Compound & System & Functional & Remark & Result \\
\hline
GaN with Si3N4 films on its polar faces & N atom (bonded to 3 Si at 1.79 to 1.82 Å; 2.4 Å from the defect's centre; 5.0 Å into the amorphous Si3N4 from the interface at the Ga face (0001) of GaN) at an N vacancy (charge -1; 3.7 Å into the amorphous Si3N4 from the interface at the Ga face (0001) of GaN) in a stack & r2SCAN ΔSCF on HSE06 geometries & atoms' shifts narrowly missed their lab check; one small model of the interface; includes a wider rearrangement of the stack; atoms move off their sites; a lower structure may be missing; includes this model's interface dipole & ΔBE(N 1s) vs. the interior average of defect-free GaN -0.17 eV \\
hydrogen interstitial (H_i) in a-In-Ga-Zn-O with In:Ga:Zn = 1:2:1 & 171-atom cell, configuration 8, Fermi energy at the conduction band edge, ½H2 reference & HSE06 (relaxed in HSE06) & a learned potential made the glass; the activation energy is too high, to judge by measurements & formation plus migration energy for long-range diffusion, from the lowest-energy site, charge state +1 0.43 eV \\